DFT results

## α-quartz SiO2 in No. 154, Si-site vacancy, charge state 0
DFT-r2SCAN results
Bader charge on a single O atom at 3.2 Å from the defect centre: -1.61 e
average net Bader charge of 2 oxygen atoms at a distance of 3.4 Å from the defect centre: -1.60 e
average net Bader charge of 2 silicon atoms at a distance of 3.5 Å from the defect centre: 3.21 e
average net Bader charge of 2 oxygen atoms at a distance of 3.6 Å from the defect centre: -1.62 e
Bader charge on a single O atom at 4.0 Å from the defect centre: -1.61 e
Bader charge on a single O atom at 4.1 Å from the defect centre: -1.61 e

## isolated neutral Hg–Bi diatomic system, lowest-energy electronic solution found, vs. two non-interacting atoms
scalar-relativistic CCSD(T) results
remark: not checked against measurements; lacks spin-orbit coupling, which matters here
V(r = 2 Å): 6.275 eV
V(r = 2.2 Å): 2.764 eV
V(r = 2.4 Å): 1.359 eV
V(r = 2.6 Å): 0.587 eV
V(r = 2.8 Å): 0.228 eV
V(r = 3 Å): 0.072 eV

## amorphous Ta2O5, reaction Ta-O + H2 → Ta-H + H-O of one molecule with one Ta-O bond, at one 1.95 Å bond picked as typical, with the attacked Ta bonded to 6 O, and the leaving O to 2 Ta at an angle of 145° to the bond, at the transition state
r²SCAN+rVV10 results
remark: a learned potential made the glass; other bonds change too; reducing the cations instead may be far more favourable; the attacked bond doesn't fully break; a higher saddle may lie on the way; the search may have missed a lower form
net atomic charge on the attacked Ta (Bader): 2.92 e
AIM charge on the departing oxygen atom: -1.23 e
atoms-in-molecules (AIM) net charge of the molecule's attacking hydrogen: -0.41 e
net atomic charge of the transferred H from Bader analysis: 0.65 e

## MgO (magnesium oxide), P replacing O, net charge -1 per defect, number density 1 x 10^20/cm^3, scattering by free charge carriers excluded
HSE06 (partly with r²SCAN force constants) + T-matrix and Boltzmann transport results
remark: the same calculation in r2SCAN missed its lab check on dopants that give free carriers; the defect's scattering is probably a little low
kL (T = 300 K, boundary scattering length 20 nm): 14.9 W/m·K
kL (T = 300 K, boundary scattering length 100 nm): 22.6 W/m·K
kL (T = 300 K, boundary scattering length 1000 nm): 30.7 W/m·K

## AlH2(CH3) surface species on an Al3Ti(110) slab with aluminum termination
rev-vdW-DF2 results
ΔE_ZPE upon adsorption: 0.07 eV
net QTAIM charge on the adsorbate: -1.06 e
ΔWF on adsorption, 1.4 nm² per adsorbate: 0.08 eV
upper end of the adsorbate's harmonic vibrational spectrum: 3016 1/cm

## gas-phase CO⁺ formation via e⁻ + W(CO)2(N2) → W(CO)(N2) + CO⁺ + 2e⁻
ωB97M-V//ωB97X-D3(BJ) results
remark: not checked against measurements; a ground state's spin is unsure
minimum energy thermochemically required for the reaction at 0 K: 16.69 eV

## h-BN-like layered hexagonal ZnO (layers held flat), pinned to the wurtzite polymorph's (0001) surface mesh, biaxial in-plane strain of +3%
DFT-r2SCAN results
remark: not checked against measurements
energy relative to the wz film: 114.9 meV per formula unit

## polar orthorhombic (Pca21) ZrO2 with Y on 6.25% of the cation sites and Ta on 6.25% of the cation sites, (001) film at -2% biaxial strain, one quasi-random Zr28Y2Ta2O64 cell, single domain, axis 1 the long one and 3 along the polarization as counted from fluorite
DFT-r2SCAN results
remark: not checked against measurements
elastic stiffness constant C44: 88 GPa
elastic stiffness constant C55: 94 GPa
elastic stiffness constant C66: 139 GPa

## clean TiN (100) facet, reaction WF6 → WF5* + F* at a full inhibitor layer of bis(dimethylamino)dimethylsilane (bound by SiMe2(NMe2)2 → SiC4H12N* + C2H6N*; 1.1 per nm²), less one molecule per cell,, 1.78 nm² supercell
r²SCAN+rVV10 results
remark: its electronic state is in doubt
W–F distance between the reacting atoms in the transition state: 2.82 Å
W–Ti distance between the reacting atoms in the transition state: 2.66 Å
F–Ti distance between the reacting atoms in the transition state: 2.00 Å

## β-Si3N4, H replacing N, 2c (on the threefold axis) N site, neutral, H relaxed off the site, 1e20 defects/cm³, 300 K, relaxation-time approximation
PBEsol (partly with r²SCAN force constants) + T-matrix and Boltzmann transport results
remark: the same calculation in r2SCAN missed its lab check; this method makes the pure crystal's conductivity far too high; rough, as an atom is too loosely held to be harmonic
frequency below which phonons carry 50% of the heat: 3.9 THz
phonon mean-free-path threshold below which 50% of heat conduction occurs: 72 nm

## molecular N2 interstitial defect in amorphous InZnO (In/Zn = 2/1), at a void-edge site hosting molecular N2 at q = 0, one N coordinated to Zn at 2.43 Å, the other not metal-coordinated, EF = EC, N2 gas reference
DD-PBE0 results
remark: a learned potential made the glass; not checked against measurements; without dispersion; one site in one model
formation energy of the defect in the 0 charge state: 1.98 eV

## gas-phase dissociative ionization e⁻ + Rh(C5Me5)(CO)2 → Rh(C5Me5)(CO) + CO⁺ + 2 e⁻
B2GP-PLYP-D3(BJ)//ωB97X-D3(BJ) results
remark: not checked against measurements; a ground state's spin is unsure
minimum energy thermochemically required for the reaction at 0 K: 16.51 eV

## Na adatom on free-standing monolayer 2H-MoTe2
rev-vdW-DF2 results
remark: such values missed their lab check
trap level Et − Ev (1+/0): 0.82 eV
trap depth Ec − Et (1+/0): 0.29 eV
ε(+1/0) − E_vac: -4.26 eV

## gas-phase ligand exchange between HfCl4 and BH3 to form HfHCl3 and BH2Cl
ωB97M-V//ωB97X-D3(BJ) results
remark: not checked against measurements
heat of reaction ΔH at 298 K: 96.1 kJ/mol
Gibbs free energy of the products relative to the reactants at 100 °C and 1 bar: 85.5 kJ/mol
Gibbs free energy of the products relative to the reactants at 200 °C and 1 bar: 82.6 kJ/mol
Gibbs free energy of the products relative to the reactants at 300 °C and 1 bar: 79.6 kJ/mol
Gibbs free energy of the products relative to the reactants at 400 °C and 1 bar: 76.5 kJ/mol

## a-InGaZnO4, Zn atom (bonded to 4 O; 3.23 Å from the defect) at an O vacancy (charge 0; the missing O was bonded to 1 In, 1 Ga and 2 Zn; nearest metals Ga at 1.8 Å, In at 2.3 Å, Zn at 2.5 Å, Zn at 2.5 Å and Zn at 3.2 Å)
DFT-r2SCAN results
remark: not checked against measurements; a learned potential made the glass; with the core hole its sign may differ
initial-state Zn 1s core-level binding energy shift relative to the Zn average in the defect-free film: 0.53 eV
ΔEB(Zn 1s, initial state) with respect to the same site in the defect-free cell: 0.04 eV

## β-Ga2O3, native O interstitial, charge +1, spin 1/2, about C1 symmetry, nucleus: Ga with 4 O at 1.79 to 2.05 Å, 2.39 Å from the atom with the most spin
DFT-HSE06 results
remark: the isotropic part lacks core polarization
isotropic hf interaction constant a of ⁶⁹Ga: -6.65 MHz
axial hyperfine coupling constant b of ⁶⁹Ga (with A∥ = a + 2b): 1.05 MHz

## an isolated pair of neutral Li and V atoms, lowest electronic state found, classical scattering by the repulsive part of the potential, by centre-of-mass energy
scalar-relativistic LDA results
remark: not checked against measurements
σMT(E = 100 eV): 1.52 Å²
σMT(E = 300 eV): 0.734 Å²
σMT(E = 1000 eV): 0.294 Å²
σMT(E = 3000 eV): 0.106 Å²

## reaction of aqueous HF with GeH(SiH3)(OH)-H (a cluster model of SiGe) that breaks the Ge-H bond, explicit solvation by 3 further H2O, 1 mol dm⁻³ etchant, by an associative mechanism
ωB97M-V/SMD//B3LYP-D4 results
remark: this method missed its lab check
Gibbs energy change ΔG for forming the prereaction complex from the separated reactants at 25 °C: 19.7 kJ/mol
ΔG‡(TS1) relative to separated reactants (Ge–F formation + 4 H transfers, 25 °C): 64.9 kJ/mol
ΔGIM relative to the sum of the isolated reactants (adduct intermediate, T = 25 °C): 7.1 kJ/mol
ΔG‡ of TS2 measured from the separated reactants at 25 °C (Ge–H scission and 4 H transfers): 128.1 kJ/mol
G(product complex) − G(separated reactants) at 25 °C: -10.4 kJ/mol

## Rh(211) slab with a BH adsorbate layer, surface cell area 1.07 nm²
rev-vdW-DF2 results
WF at 0.9 per nm²: 5.21 eV
mean net charge per adsorbate from Bader analysis, coverage 0.9 per nm²: 0.15 e
WF at 3.7 per nm²: 5.31 eV
mean net charge per adsorbate from Bader analysis, coverage 3.7 per nm²: 0.12 e
WF at 5.6 per nm²: 5.38 eV
mean net charge per adsorbate from Bader analysis, coverage 5.6 per nm²: 0.12 e

## GaN (gallium nitride), complex formed by Sc replacing Ga and a N-site vacancy, μ_tot(q = +3) = 0 μB, μ_tot(q = +2) = 1 μB, q = +2 in a metastable atomic configuration
DD-r²SCAN results
remark: the pair isn't bound at some charges
trap level Et − Ev (3+/2+): 0.64 eV
trap depth Ec − Et (3+/2+): 3.05 eV

## wurtzite Zn0.67Mg0.33O with 8.33% of the anions replaced by Se, zero pressure, one Zn32Mg16O44Se4 SQS
r²SCAN+rVV10 results
remark: this method missed its lab check
ε∞ (E ⊥ c): 3.98
electronic dielectric constant along [0001]: 4.12

## hydrogen interstitial (H_i) in a-In-Ga-Zn-O with In:Ga:Zn = 1:3:6, EF at CBM, ½H2 as reference state, 154-atom structure no. 1
DFT-r2SCAN results
remark: a learned potential made the glass; the activation energy is too high, to judge by measurements
ΔEf(min) + ΔEm(long-range) for charge state +1: 0.26 eV

## Mg2Ni3P in R-3m
r²SCAN + Boltzmann transport results
remark: this method missed its lab check
a-axis phonon-limited resistivity at 373 K: 33.3 micro-ohm cm
phonon-limited electrical resistivity along c at 373 K: 12.2 micro-ohm cm
phonon-limited electrical resistivity at 373 K, averaged over directions: 21.1 micro-ohm cm

## amorphous In-Ga-Zn oxide (In:Ga:Zn = 2:2:1), Zn atom (bonded to 4 O at 1.89 to 2.12 Å), defect-free, quenched sample 2
HSE06 on r²SCAN geometries results
remark: such values missed their lab check; a learned potential made the glass; the sign means little, as η is near 1
nuclear quadrupole coupling constant C_Q of ⁶⁷Zn: -20.5 MHz

## IrSi in Pnma, H migration by the interstitial mechanism, no tunneling, in the fastest direction, along [010]
r²SCAN+rVV10 + harmonic transition-state theory on rescaled r²SCAN geometries and vibrations results
remark: not checked against measurements
log10 diffusivity (m²/s, T = 100 °C): -12.4
log10 diffusivity (m²/s, T = 400 °C): -9.7
log10 diffusivity (m²/s, T = 800 °C): -8.6
diffusion activation energy Q (from the slope of the Arrhenius plot at 400 °C): 0.43 eV
log10 of the diffusion pre-exponential factor D0 (m²/s) at 400 °C: -6.5

## reaction SiH3OC(CH3)(CHC(CH3)(O))* → SiH2OC(CH3)(CHC(CH3)(O))* + H* on Sc/Si-terminated ScSi(010) (axes c < a < b)
harmonic transition-state theory on RPBE//rev-vdW-DF2 results
remark: the program warned about an electronic state; it probably has a faster way to split
300 °C reverse rate constant per site at unit coverages, log10(k/s⁻¹): 7.1

## TiN(111), with a full layer of NH in the places of the next N versus methylated amorphous SiO2 (a model of SiOCH), with 2.8 Si-CH3 and 1.4 OH per nm², initial uptake of bis(ethylcyclopentadienyl)ruthenium after the inhibitor (dimethylamino)trimethylsilane (100 Pa; a full layer wherever it stays), under 10 Pa of precursor
transition-state theory on rev-vdW-DF2//r²SCAN+rVV10 (no better than guessing on published processes) results
remark: this method missed its lab check on sticking probabilities; first steps on ideal surfaces, not a film's selectivity; one patch of a glass that a learned potential made; the slab may have a lower form; this approach missed its lab check on selectivity; uptake on NH-covered TiN may be too low
log10 of the uptake rate on NH-covered TiN over that on SiOCH (150 °C): -1.1
log10 of the uptake rate on NH-covered TiN over that on SiOCH (250 °C): -1.7
log10 of the uptake rate on NH-covered TiN over that on SiOCH (350 °C): -1.8

## interstitial H in amorphous In-Ga-Zn oxide (In:Ga:Zn = 2:1:3), mean over sites
HISS + transition-state theory with r²SCAN prefactors results
remark: a learned potential made the glass; not checked against measurements
log10 of the proton hop rate (s⁻¹) to another O, lowest-barrier hop, charge state +1, 100 °C: 5.9
log10 of the proton hop rate (s⁻¹) to another O, lowest-barrier hop, charge state +1, 250 °C: 7.7
log10 of the proton hop rate (s⁻¹) to another O, lowest-barrier hop, charge state +1, 400 °C: 8.9

## interstitial O in amorphous In-Ga-Zn oxide (In:Ga:Zn = 4:1:1), at a site where it rests at charge 0 as a peroxide ion, with O bonded to Ga at 1.89 Å, In at 2.26 Å, and O bonded to Zn at 1.98 Å, In at 2.21 Å, Ga at 2.21 Å
HSE06 (relaxed in HSE06) results
remark: a learned potential made the glass; not checked against measurements, and a related check on crystals missed; the RPA puts such levels lower in energy; one site in one model; includes a lasting rearrangement of the glass
trap depth Ec − Et (0/2−): 1.08 eV

## interstitial N2 in a-InGaZnO with In:Ga:Zn = 10:1:1, at a void-edge site hosting molecular N2 at q = 0, one N coordinated to In at 2.61 Å, the other not metal-coordinated, EF = EC, N2 gas reference
DD-PBE0 results
remark: a learned potential made the glass; not checked against measurements; without dispersion; one site in one model
formation energy of the defect in the 0 charge state: 1.82 eV

## reactant complex of the gas-phase ligand exchange Rh(CH2CHCHCH2)Cp + AlCl3 → Rh(CH2CHCHCH2)Cl + AlCpCl2, S = 0
r²SCAN-D4//ωB97X-D3(BJ) results
remark: not checked against measurements
relative enthalpy at 298 K (vs. separated reactants): -105.8 kJ/mol

## surface step CH3C(CH2)OH(ads) → CH3C(CH)OH(ads) + H(ads) on CsCl-structured RuSi(110) with mixed Ru/Si termination
rev-vdW-DF2 results
dTS(C-H), breaking bond: 1.68 Å
magnitude of the imaginary frequency at the transition state in the rigid-slab approximation: 662 1/cm
net Bader charge of the adsorbate at the transition state: -0.37 e
zero-point energy correction to the forward activation energy: -0.16 eV